formula; space group; case; theory; remark; result
low-density a-InGaZnO4 (ρ = 5.24 g/cm³); -; "Zn atom (neighbours O at 1.92, 1.95, 1.95 and 2.20 Å; nearest metal Zn at 2.83 Å), sample 8, generated by quenching, no defect introduced"; LAK ΔSCF on r2SCAN geometries; "not checked against measurements; a learned potential made the glass"; ΔBE(Zn 2p) relative to the Zn mean in the defect-free film -0.12 eV
the gas-phase dissociation Pt(CO)2(OH2) → Pt(CO)(OH2) + CO; -; -; CCSD(T)//ωB97X-D3(BJ); not checked against measurements; BDE(0 K) 0.76 eV
TaI5_ads → TaI4_ads + I_ads on silicon-terminated TaSi2(10-12); -; -; harmonic transition-state theory on optB88-vdW//rev-vdW-DF2; "the same calculation in rev-vdW-DF2 missed its lab check on barriers; the surface itself rearranges; the saddle has no imaginary mode on a rigid slab; the saddle is mainly another motion than the bond's breaking; further bonds break past the saddle"; log10 kb (s⁻¹ per site, unit coverages) at 300 °C 0.1
gaseous Ir(CO)⁻; -; singlet, anion of: carbonyliridium; ωB97X-D3(BJ); -; vibrational zero-point energy 0.218 eV
Ti vacancy in a stack of orthorhombic Hf0.5Zr0.5O2 between TiN(111) electrodes with 5.6 more O per nm²; -; at interface 1 in the electrode's terminating plane, bound to 3 N + 3 O, defect density 6.3×10¹³ per cm²; LAK; "one site in one model; the oxide holds a little charge at the Fermi level; only its sign was checked against measurements"; ΔSBH for electrons (positive = increase in effective work function) 0.11 eV
silanol-terminated SiO2 (α-cristobalite, (101) face) with 4.9 single ≡Si–OH sites per nm²; -; "Hf atom (in C10H12HfLaO3; bonded to 3 O, and to 2 O of the surface) of the adsorbed product of the step Hf-O-H* + LaCp3 → Hf-O-La(C5H5)2* + CpH (earlier: HfCl4 binds at O-H and loses Cl as HCl, then H2O replaces the grafted group's Cl with OH, releasing HCl (three times)), surface coverage 0.61 nm⁻²"; r2SCAN ΔSCF on r2SCAN+rVV10 geometries; "not checked against measurements; the product may have lower forms; less sure, as electrons probably drifted into a level that the hole pulls down; less sure for a transition metal in a compound"; "Hf 4f7/2 core-level shift with respect to Hf bound to 4 Cl atoms in gaseous HfCl4 -1.79 eV; electronic relaxation part of the hafnium 4f7/2 XPS shift, referenced to Hf attached to 4 Cl in HfCl4 vapour -0.45 eV"
V_O defect in amorphous In-Ga-Zn oxide, In/Ga/Zn = 3/1/2; -; 168-atom cell, configuration 4, Fermi energy at the conduction band edge, ½O2 reference; HSE06 (relaxed in HSE06); "a learned potential made the glass; not checked against measurements; corrected for the glass's own relaxation"; "E_f at the most stable site (q = +2) 1.36 eV; E_f at the most stable site (q = 0) 1.83 eV"
Zr5Sb3Se; P6_3/mcm; r2SCAN-optimized geometry; r2SCAN; -; "resistivity–mean free path product for transport along a, constant-λ approximation 25.4 ×10⁻¹⁶ Ω m²; ρλ along the c axis at constant λ 14.0 ×10⁻¹⁶ Ω m²; ρλ (constant λ, from direction-averaged σ) 20.0 ×10⁻¹⁶ Ω m²"
gaseous TeCl(NCO); -; -; PBE0-D3(BJ); -; "Te-Cl bond distance, center to ligand 2.326 Å; Te-N bond distance, center to ligand 1.999 Å; IAO net atomic charge on the central tellurium atom 0.70 e; central-atom Te charge from Bader charge analysis 1.01 e"
bare Ge(001)-2×1 surface; -; "reaction BH3(g) → BH2* + H* (dissociative adsorption; BH2 goes to the Ge atom and H to the Sn atom) at neighbouring atoms of two dimers in one row (bare Ge and bare Sn), periodic surface cell, 2.56 nm²"; r2SCAN+rVV10; -; "new B-Ge bond length in the product 1.98 Å; new H-Sn bond length in the product 1.73 Å"
gas-phase oxidative addition of Si2H6 to Ru(tmm)(CO)2 to give Ru(SiH3)2(tmm)(CO)2; -; tmm: trimethylenemethane; transition-state theory with Eckart tunneling on r2SCAN-D4//ωB97X-D3(BJ); "the same calculation in ωB97M-V missed its lab check on rates; overstated, as the saddle lies below the reactants; may be far slower at low pressure"; "log10 k_HPL at 100 °C (k in cm³/molecule/s) -11.9; log10 k_HPL at 200 °C (k in cm³/molecule/s) -12.5; log10 k_HPL at 300 °C (k in cm³/molecule/s) -12.9; log10 k_HPL at 400 °C (k in cm³/molecule/s) -13.1"
perovskite phase of NaTaO3; -; (001) film at -3% biaxial strain, space group Pna21; r2SCAN+rVV10; not checked against measurements; "strain energy with respect to the stress-free structure 114.8 meV per formula unit; mean of the two in-plane principal stresses (tension taken as positive) -10.9 GPa"
the gas-phase dissociation SnF3Cl⁻ → SnF2Cl⁻ + F; -; -; ωB97M-V//ωB97X-D3(BJ); not checked against measurements; ΔE_diss(0 K) 2.95 eV
pristine Si(100) in the p(2×2) asymmetric-dimer structure; -; recoil ejection of Si from the surface, kick 50° from the outward normal at a random open azimuth to the Si atom, which has 3 Si-Si bonds to the surface and is outermost, 1.18 nm² cell at 0 K, one trajectory after a recoil of 14.27 eV; r2SCAN molecular dynamics; -; restoring force on the silicon atom at t = 100.7 fs 0.30 eV/Å
YAg2 intermetallic; I4/mmm; r2SCAN-optimized geometry; HSE06; -; "resistivity–mean free path product for transport along a, constant-λ approximation 16.5 ×10⁻¹⁶ Ω m²; ρλ along the c axis at constant λ 17.9 ×10⁻¹⁶ Ω m²; ρλ (constant λ, from direction-averaged σ) 16.9 ×10⁻¹⁶ Ω m²"
β-silicon nitride; -; N self-interstitial, charge -2, spin 1/2, about C1 symmetry, nucleus: Si with 5 N at 1.76 to 1.86 Å, 1.76 Å from the atom with the most spin; HSE06; this charge is never the stable one; "Voronoi spin population of the atom -0.009 electrons; local s-channel spin population (PAW-sphere projection) -0.003 electrons; p contribution to the site's PAW-sphere spin magnetisation -0.005 electrons"